DFT results

At the LAK level, Ge2Nb2O7 in C2/m shows a reciprocal of the direction-averaged inverse hole effective mass of 1.199 m0.